First-principles data

We ran harmonic transition-state theory on RPBE//rev-vdW-DF2 on Al(Me-amd)(C2H5)2* → Al(Me-amd)(C2H5)* + C2H5* on the Al/Co-terminated CoAl(110) surface (Me-amd: N,N'-dimethylacetamidinate) (remark: the reactant is unbound in this method, so this means little) and found that its log10(k1/s⁻¹), forward step, T = 200 °C is 6.0, its log10(k1/s⁻¹), forward step, T = 300 °C is 7.0 and its log10(k1/s⁻¹), forward step, T = 400 °C is 7.7.
When H atom transfer from adsorbed CH2NH to the Al-terminated θ-CuAl2(001) surface, leaving CH2N* is calculated with harmonic transition-state theory on optB88-vdW//rev-vdW-DF2 (remark: the same calculation in rev-vdW-DF2 missed its lab check on barriers), the log10(k1/s⁻¹), forward step, T = 200 °C is 0.9, the log10(k1/s⁻¹), forward step, T = 300 °C is 3.1, the log10(k1/s⁻¹), forward step, T = 400 °C is 4.7, the log10 of the reverse rate constant in s⁻¹ at 300 °C, per site at unit coverages is 5.3 and the log10 γ at 300 °C, γ = reaction probability per gas-surface collision is 0.0.
We ran harmonic transition-state theory on r²SCAN+rVV10//rev-vdW-DF2 on Al(C2H5)(CH3)* → Al(CH3)* + C2H5* on Al-terminated Al3Ti(110) (remark: the same calculation in rev-vdW-DF2 missed its lab check on barriers; no saddle, as the path falls straight to the products) and found that its log10(k1/s⁻¹), forward step, T = 200 °C is 12.4, its log10(k1/s⁻¹), forward step, T = 300 °C is 12.4, its log10(k1/s⁻¹), forward step, T = 400 °C is 12.4 and its log10 of the reverse rate constant in s⁻¹ at 300 °C, per site at unit coverages is 12.0.
When the reaction Ru(C6H6)(chd)* → Ru(chd)* + C6H6* on Ru/Si-terminated CsCl-type RuSi(110) (chd: 1,3-cyclohexadiene) is calculated with harmonic transition-state theory on rev-vdW-DF2 (remark: this method missed its lab check on barriers; only an estimate, as no saddle converged), the log10(k1/s⁻¹), forward step, T = 200 °C is -9.5, the log10(k1/s⁻¹), forward step, T = 300 °C is -5.6, the log10(k1/s⁻¹), forward step, T = 400 °C is -2.8, the log10 of the reverse rate constant in s⁻¹ at 300 °C, per site at unit coverages is -18.1 and the log10 γ at 300 °C, γ = reaction probability per gas-surface collision is -16.1.
We ran harmonic transition-state theory on r²SCAN+rVV10//rev-vdW-DF2 on the reaction MoCp2(NH)* → MoCp(NH)* + (Cp)* on Mo/N-terminated β-Mo2N(001) (remark: the same calculation in rev-vdW-DF2 missed its lab check on barriers; the program warned about an electronic state; the barrier may be far too high, as the path may not begin at the reactant's lowest pose) and found that its log10(k1/s⁻¹), forward step, T = 200 °C is 7.3, its log10(k1/s⁻¹), forward step, T = 300 °C is 8.5 and its log10(k1/s⁻¹), forward step, T = 400 °C is 9.4.
We ran harmonic transition-state theory on RPBE//rev-vdW-DF2 on the reaction Ni(CH2CHCH2)(Cp)* → Ni(Cp)* + CH2CHCH2* on Ni-terminated δ-Ni2Si(100) (axes b < a < c) (remark: the saddle is mainly another motion than the bond's breaking) and found that its log10(k1/s⁻¹), forward step, T = 200 °C is 11.4, its log10(k1/s⁻¹), forward step, T = 300 °C is 11.7, its log10(k1/s⁻¹), forward step, T = 400 °C is 11.9, its log10 of the reverse rate constant in s⁻¹ at 300 °C, per site at unit coverages is 5.3 and its log10 γ at 300 °C, γ = reaction probability per gas-surface collision is 0.0.
We ran harmonic transition-state theory on rev-vdW-DF2 on TaF* + NH3* formation from Ta(NH3)F* on the (10-11) plane of ε-TaN with a terminating N layer (remark: this method missed its lab check on barriers; the barrier may be too low, as DFT didn't follow the whole path; the saddle is mainly another motion than the bond's breaking) and found that its log10(k1/s⁻¹), forward step, T = 200 °C is 9.4, its log10(k1/s⁻¹), forward step, T = 300 °C is 10.0, its log10(k1/s⁻¹), forward step, T = 400 °C is 10.4 and its log10 of the reverse rate constant in s⁻¹ at 300 °C, per site at unit coverages is 6.2.
When the reaction ScHCp2* → ScCp2* + H* on Al/Sc-terminated Al3Sc(111) is calculated with harmonic transition-state theory on rev-vdW-DF2 (remark: this method missed its lab check on barriers), the log10(k1/s⁻¹), forward step, T = 200 °C is 11.6, the log10(k1/s⁻¹), forward step, T = 300 °C is 11.9, the log10(k1/s⁻¹), forward step, T = 400 °C is 12.1 and the log10 of the reverse rate constant in s⁻¹ at 300 °C, per site at unit coverages is 11.5.
We ran harmonic transition-state theory on r²SCAN+rVV10//rev-vdW-DF2 on the reaction Ru(dmpd)* + O* → Ru(CH3C(CH)CHC(CH2)CH3)* + OH* on Ru(10-15) (dmpd: 2,4-dimethylpentadienyl) (remark: the same calculation in rev-vdW-DF2 missed its lab check on barriers) and found that its base-10 logarithm of the per-site forward rate constant in s⁻¹ at 200 °C and unit coverages is -3.9, its base-10 logarithm of the per-site forward rate constant in s⁻¹ at 300 °C and unit coverages is -1.0, its base-10 logarithm of the per-site forward rate constant in s⁻¹ at 400 °C and unit coverages is 1.1 and its log10 of the reverse rate constant in s⁻¹ at 300 °C, per site at unit coverages is -2.8.
When CNH2* → CNH* + H* on Co/Si-terminated CoSi(100) is calculated with harmonic transition-state theory on optB88-vdW//rev-vdW-DF2 (remark: the same calculation in rev-vdW-DF2 missed its lab check on barriers), the log10(k1/s⁻¹), forward step, T = 200 °C is 6.6, the log10(k1/s⁻¹), forward step, T = 300 °C is 7.7, the log10(k1/s⁻¹), forward step, T = 400 °C is 8.6 and the log10 of the reverse rate constant in s⁻¹ at 300 °C, per site at unit coverages is 3.2.
We ran harmonic transition-state theory on RPBE//rev-vdW-DF2 on the reaction Hf(MeCp)(NH2)* → Hf(MeCp)(NH)* + H* on Hf/N-terminated HfN(100) (remark: the program warned about an electronic state; the barrier may be too low, as DFT didn't follow the whole path) and found that its log10(k1/s⁻¹), forward step, T = 200 °C is 5.2, its log10(k1/s⁻¹), forward step, T = 300 °C is 6.5, its log10(k1/s⁻¹), forward step, T = 400 °C is 7.4 and its log10 of the reverse rate constant in s⁻¹ at 300 °C, per site at unit coverages is 2.8.
We ran harmonic transition-state theory on r²SCAN+rVV10//rev-vdW-DF2 on SiI* + * → I* + Si* on Si-terminated tetragonal MoSi2(112), with * a surface site (remark: the same calculation in rev-vdW-DF2 missed its lab check on barriers; the surface itself rearranges) and found that its log10(k1/s⁻¹), forward step, T = 200 °C is 10.9, its log10(k1/s⁻¹), forward step, T = 300 °C is 11.1 and its log10(k1/s⁻¹), forward step, T = 400 °C is 11.3.
When the loss of one H atom from adsorbed CHC(C)OH to the Cu(111) surface, leaving CHC(C)O* and H* is calculated with harmonic transition-state theory on optB88-vdW//rev-vdW-DF2 (remark: the same calculation in rev-vdW-DF2 missed its lab check on barriers), the log10(k1/s⁻¹), forward step, T = 200 °C is -2.4, the log10(k1/s⁻¹), forward step, T = 300 °C is 0.4, the log10(k1/s⁻¹), forward step, T = 400 °C is 2.4 and the log10 of the reverse rate constant in s⁻¹ at 300 °C, per site at unit coverages is 5.3.
When the decomposition of adsorbed SiCl2N(C(CH3)(NCH3))(CH3) to adsorbed SiClN(C(CH3)(NCH3))(CH3) and an adsorbed chlorine atom on Si-terminated MnP-type RhSi(011) (lattice parameters b < a < c) is calculated with harmonic transition-state theory on optB88-vdW//rev-vdW-DF2 (remark: the same calculation in rev-vdW-DF2 missed its lab check on barriers), the log10(k1/s⁻¹), forward step, T = 200 °C is 11.9, the log10(k1/s⁻¹), forward step, T = 300 °C is 12.0, the log10(k1/s⁻¹), forward step, T = 400 °C is 12.1 and the log10 of the reverse rate constant in s⁻¹ at 300 °C, per site at unit coverages is 6.8.
When the reaction MoCp(CO)* → Mo(CO)* + (Cp)* on Mo(110) is calculated with harmonic transition-state theory on optB88-vdW//rev-vdW-DF2 (remark: the same calculation in rev-vdW-DF2 missed its lab check on barriers; close to its periodic image, so may depend on the cell's size), the log10(k1/s⁻¹), forward step, T = 200 °C is 2.4, the log10(k1/s⁻¹), forward step, T = 300 °C is 4.2 and the log10(k1/s⁻¹), forward step, T = 400 °C is 5.5.
We ran harmonic transition-state theory on RPBE//rev-vdW-DF2 on the reaction Ir(EtCp)(CO)2* + O* → Ir(cyclo[C(CHCH3)CHCHCHCH])(CO)2* + OH* on Ir(111) and found that its base-10 logarithm of the per-site forward rate constant in s⁻¹ at 200 °C and unit coverages is 2.5, its base-10 logarithm of the per-site forward rate constant in s⁻¹ at 300 °C and unit coverages is 4.4, its base-10 logarithm of the per-site forward rate constant in s⁻¹ at 400 °C and unit coverages is 5.8 and its log10 of the reverse rate constant in s⁻¹ at 300 °C, per site at unit coverages is 2.7.
When CCHCHCHC* → CCHCHCC* + H* on Al/Ir-terminated IrAl(110) is calculated with harmonic transition-state theory on r²SCAN+rVV10//rev-vdW-DF2 (remark: the same calculation in rev-vdW-DF2 missed its lab check on barriers), the log10(k1/s⁻¹), forward step, T = 200 °C is -6.4, the log10(k1/s⁻¹), forward step, T = 300 °C is -3.0, the log10(k1/s⁻¹), forward step, T = 400 °C is -0.6 and the log10 of the reverse rate constant in s⁻¹ at 300 °C, per site at unit coverages is 1.2.
When the reaction W((CH3)3CN)(N(CH3)2)2* → W((CH3)3CN)(N(CH3)2)* + N(CH3)2* on Si-terminated tetragonal WSi2(112) is calculated with harmonic transition-state theory on rev-vdW-DF2 (remark: this method missed its lab check on barriers; the barrier may be too low, as DFT didn't follow the whole path), the log10(k1/s⁻¹), forward step, T = 200 °C is 11.7, the log10(k1/s⁻¹), forward step, T = 300 °C is 12.0, the log10(k1/s⁻¹), forward step, T = 400 °C is 12.2 and the log10 of the reverse rate constant in s⁻¹ at 300 °C, per site at unit coverages is 4.6.
We ran harmonic transition-state theory on RPBE//rev-vdW-DF2 on the reaction AlH2(Cp)* → AlH2* + (Cp)* on Al-terminated Al3Ta(110) and found that its log10(k1/s⁻¹), forward step, T = 200 °C is 3.7, its log10(k1/s⁻¹), forward step, T = 300 °C is 5.4, its log10(k1/s⁻¹), forward step, T = 400 °C is 6.6, its log10 of the reverse rate constant in s⁻¹ at 300 °C, per site at unit coverages is 9.8 and its log10 γ at 300 °C, γ = reaction probability per gas-surface collision is -0.2.
We ran harmonic transition-state theory on optB88-vdW//rev-vdW-DF2 on CH3CHCH* → CH2CHCH* + H* on N/Ti-terminated TiN(100) (remark: the same calculation in rev-vdW-DF2 missed its lab check on barriers) and found that its log10(k1/s⁻¹), forward step, T = 200 °C is -1.6, its log10(k1/s⁻¹), forward step, T = 300 °C is 0.7, its log10(k1/s⁻¹), forward step, T = 400 °C is 2.4 and its log10 of the reverse rate constant in s⁻¹ at 300 °C, per site at unit coverages is 7.8.
When CH3F* → CH3* + F* on Al/Ni-terminated NiAl(110) is calculated with harmonic transition-state theory on rev-vdW-DF2 (remark: this method missed its lab check on barriers), the log10(k1/s⁻¹), forward step, T = 200 °C is 6.3, the log10(k1/s⁻¹), forward step, T = 300 °C is 7.5, the log10(k1/s⁻¹), forward step, T = 400 °C is 8.4, the log10 of the reverse rate constant in s⁻¹ at 300 °C, per site at unit coverages is -1.6 and the log10 γ at 300 °C, γ = reaction probability per gas-surface collision is -5.1.
When the reaction NH2* + O* → NH* + OH* on Si-terminated C49-TiSi2(021) (axes a < c < b) is calculated with harmonic transition-state theory on r²SCAN+rVV10//rev-vdW-DF2 (remark: the same calculation in rev-vdW-DF2 missed its lab check on barriers), the base-10 logarithm of the per-site forward rate constant in s⁻¹ at 200 °C and unit coverages is 5.3, the base-10 logarithm of the per-site forward rate constant in s⁻¹ at 300 °C and unit coverages is 6.6, the base-10 logarithm of the per-site forward rate constant in s⁻¹ at 400 °C and unit coverages is 7.5 and the log10 of the reverse rate constant in s⁻¹ at 300 °C, per site at unit coverages is 10.6.
We ran harmonic transition-state theory on RPBE//rev-vdW-DF2 on the reaction chain-C6* → CCCC* + C2* on Al-terminated RuAl(100) (chain-C6: a chain of bare carbon atoms) and found that its log10(k1/s⁻¹), forward step, T = 200 °C is -6.5, its log10(k1/s⁻¹), forward step, T = 300 °C is -3.2, its log10(k1/s⁻¹), forward step, T = 400 °C is -0.9 and its log10 of the reverse rate constant in s⁻¹ at 300 °C, per site at unit coverages is 2.1.
When the reaction TaCl3* → TaCl2* + Cl* on Si-terminated TaSi2(10-12) is calculated with harmonic transition-state theory on r²SCAN+rVV10//rev-vdW-DF2 (remark: the same calculation in rev-vdW-DF2 missed its lab check on barriers; the surface itself rearranges; the saddle is mainly another motion than the bond's breaking), the log10(k1/s⁻¹), forward step, T = 200 °C is 6.5, the log10(k1/s⁻¹), forward step, T = 300 °C is 7.6 and the log10(k1/s⁻¹), forward step, T = 400 °C is 8.4.